Simulation summary

* La$_2$CuZnN in P4/mmm: PBEsol elastic Debye temperature 312.6 K
* CaRh$_2$GaSi in I4mm: r2SCAN phonon-limited resistivity at 300 K 15 μΩ cm
* CaPtAs$_2$O$_8$ in C2/m: r2SCAN (remark: doubtful: two programs disagree under PBEsol) shortest distance from O to its first shell of neighbours 1.645 Å
* ordered BaSe$_{0.8}$Te$_{0.2}$ in I4/m, fixed Sr$_5$Se$_4$Te cell: HSE06 (remark: without LO-TO splitting) highest zone-center phonon 176 cm⁻¹
* CaMgAsCl in R-3m, at 6 GPa: r2SCAN+D3(BJ) lowest optical phonon at the zone centre (negative if imaginary) 95.45 cm⁻¹
* Rb$_2$Ag$_2$SeTe in P$\bar{6}$m2, ε$_{biax}$ = -1% in the (10$\bar{1}$0) plane: LDA (remark: without LO-TO splitting) highest zone-center phonon 181 cm⁻¹
* ordered In$_{0.5}$Ga$_{0.5}$N in R$\bar{3}$m: LAK volume 11 Å³ per atom
* ordered Sn$_{0.25}$Si$_{0.75}$ in Pmmn, ε$_{biax}$ = -0.75% in the (010) plane: GW (G0W0@r2SCAN) calculated smallest direct gap 0.987 eV
* SnSiGe$_4$N$_8$ in Pm: PBEsol electron effective mass 0.27 electron masses
* In2Ga2AsP2Sb in P2, +1% biaxial strain in the (100) plane: MACE-MPA-0 (machine-learned potential) volume 27 Å³ per atom
* HfZrN$_2$O in I4mm: SevenNet-0 (machine-learned potential) bulk modulus 132 GPa
* L12 Fe$_3$Pt: EAM (force field) (remark: without LO-TO splitting) highest zone-center phonon 262 cm⁻¹